- P on Si's site with added H near the interface of SiO2 on Si(001), 3.7 Å into the Si from interface 1: HSE (remark: one site in one model; not checked against measurements) passivation reaction energy (negative if exothermic) exchanging atoms with H2 molecules (Fermi level at mid-gap of Si) 0.90 eV
- Ga dangling bond (backed by three N) with added H near the interface of SiO2 on the polar faces of GaN, at a depth of 0.7 Å in GaN, measured from interface 1 between its Ga face (0001) and SiO$_2$: HISS (remark: one site in one model; a lower structure may be missing; not checked against measurements) passivation reaction energy (negative if exothermic) exchanging atoms with H2 molecules (Fermi level at mid-gap of GaN) 0.25 eV
- Ge on Zn's site with added H near the interface of amorphous HfO2 on amorphous InGaZn4O7, 2.3 Å into the amorphous InGaZn4O7 from interface 1: r²SCAN (remark: one site in one model; not checked against measurements) passivation reaction energy (negative if exothermic) exchanging atoms with H2 molecules (Fermi level at mid-gap of amorphous InGaZn4O7) -1.64 eV
- oxygen-vacancy–hydrogen complex near the interface of an amorphous Al$_2$O$_3$ film on amorphous InGaZnO$_4$, within non-crystalline InGaZnO$_4$, 0.2 Å from interface no. 1: HSE (remark: one site in one model; a lower structure may be missing; the passivant doesn't stay bonded at the defect; its depth differs with its charge; not checked against measurements) passivation reaction energy (negative if exothermic) exchanging atoms with H2 molecules (Fermi level at mid-gap of amorphous InGaZnO4) -1.81 eV